{"formula": "5-layer stack of WSe2 in AbA BaB AcA CaC AcA stacking", "case": "sites labeled bottom to top, uppercase for anions and lowercase for cations", "xc": "r2SCAN+rVV10", "remark": "not checked against measurements", "average electrostatic potential at the atoms of layer 5 relative to those of layer 4 (layers numbered from the bottom) [mV]": -7.2, "Δn_e transferred upwards from layer 4 to layer 5 [×10¹² cm⁻²]": 0.10}
{"formula": "Ge-I", "case": "point defect Hf_{Ge}, charge state 0, off-center Hf resembling a vacancy-interstitial pair, defect density 1e20 cm⁻³", "xc": "PBEsol (partly with r2SCAN force constants) + T-matrix and Boltzmann transport", "remark": "the same calculation in r2SCAN missed its lab check; rough, as its electronic state depends on the k-points; the host's gap nearly or wholly closes in this functional; rough, as an atom is too loosely held to be harmonic; sensitive to a small gap between the defect's levels", "mean defect-induced phonon scattering rate at 0.5 THz [ns⁻¹]": 32, "mean defect-induced phonon scattering rate at 1 THz [ns⁻¹]": 33, "mean defect-induced phonon scattering rate at 1.5 THz [ns⁻¹]": 57, "mean defect-induced phonon scattering rate at 2 THz [ns⁻¹]": 110, "mean defect-induced phonon scattering rate at 3 THz [ns⁻¹]": 150, "mean defect-induced phonon scattering rate at 4 THz [ns⁻¹]": 130}